DFT results

(0001) face of beta-Si₃N₄ carrying 6.0 NH₂ sites and 6.0 NH sites per nm², band of the Mo-C stretch of C bonded to Mo and O (the higher in wavenumber of 2 such; one mode per cell) at the reacting site after the step Mo(CO)6 → Mo(CO)5* + CO, lateral cell size 1.5 nm²
functional: PBEsol
remark: the product may have lower forms
d_avg of the bonds involved in the stretching mode: 1.966 Å

(110)-oriented silicon with hydrogen surface termination outside the reaction site, band of the antisymmetric N-H stretch of NH2 bonded to Si (one mode per cell) at the reacting site after the step NH3(g) → NH2* + H* (at two bonded surface atoms (bare Si and bare Si)), lateral cell size 1.3 nm²
functional: rev-vdW-DF2
remark: the product may have lower forms
d_avg of the bonds involved in the stretching mode: 1.021 Å

dried non-crystalline SiO₂ with strained, surface-exposed Si and an areal density of 1.4 free OH per nm², band of the O-H stretch of OH bonded to Si (one mode per cell) at the reacting site before the step O-H* + SiMe3(NMe2) → O-SiMe3* + HNMe2, lateral cell size 1.5 nm²
functional: r2SCAN+rVV10
remark: one small patch, and a learned potential made the glass
d_avg of the bonds involved in the stretching mode: 0.960 Å
Cartesian interatomic force constant along the bond: 50.7 eV/Å²

hydroxylated (0001) surface of α-Al₂O₃ at a bridging OH coverage of 15.3 nm⁻², band of the antisymmetric Mo-F stretch of F bonded to Mo (mixed with the bend of OH bonded to two Al; 2 modes per cell) at the reacting site before the step O-H* + O-MoF5* → (O)2MoF4* + HF (earlier: MoF6 binds at O-H and loses F as HF), lateral cell size 1.4 nm²
functional: r2SCAN+rVV10
d_avg of the bonds involved in the stretching mode: 1.878 Å
Cartesian interatomic force constant along the bond: 19.4 eV/Å²

bare AlN(10-10), band of the antisymmetric C-H stretch of CH3 bonded to Si (the higher in wavenumber of 2 such; 2 modes per cell) at the reacting site after the step SiMe3(NMe2) → SiMe3* + NMe2*, lateral cell size 0.9 nm²
functional: r2SCAN+rVV10
remark: the product may have lower forms
d_avg of the bonds involved in the stretching mode: 1.089 Å
Cartesian interatomic force constant along the bond: 31.0 eV/Å²

hydroxylated monoclinic HfO2(-111), with 2.3 terminal OH and 2.3 bridging OH per nm², band of the Si-O stretch of O bonded to two Hf and Si (mixed with the skeletal bend at Si bonded to three C and O; one mode per cell) at the reacting site after the step O-H* + SiMe3(NMe2) → O-SiMe3* + HNMe2, 1.3 nm² cell
functional: rev-vdW-DF2
remark: the product may have lower forms
d_avg of the bonds involved in the stretching mode: 1.677 Å